Crystal & Symmetry & System & Method & Remark & Adsorption energy per N atom relative to ½ N$_{2}$ (negative = bound, no ZPE) [eV] \\
\hline
CoSi2 & Fm-3m & free-standing 0.75 nm thick (110) film, 4 atomic layers, with 5 N atoms/nm² adsorbed in an ordered layer on the top face & PBEsol on rescaled r2SCAN geometries & not checked against measurements & -0.04 \\
Al3Sc & Pm-3m & free-standing 1.02 nm thick (100) film, 5 atomic layers, both faces Al-terminated, with 6 N atoms/nm² adsorbed in an ordered layer on the top face & RPBE on rescaled r2SCAN geometries & not checked against measurements & -0.65 \\